DFT results

| Compound | Symmetry | Case | Method | Result |
|---|---|---|---|---|
| AlB2-type hafnium diboride | P6/mmm, no. 191 | - | vdW-DF3-opt1 | DOS near E_F (about ±0.4 eV) 0.099 states/eV per atom |
| CdZnSSe | Pm, no. 6 | (010) face, 10.1 Å thick layer | DFT (r2SCAN) | EA 3.86 eV |